compound & space group & method & remark & formation energy [eV/atom] \\
\hline
Ba7SrSi16 & Pm & vdW-DF3-opt1 & doubtful: it includes the strain energy of another functional's geometry & -0.40 \\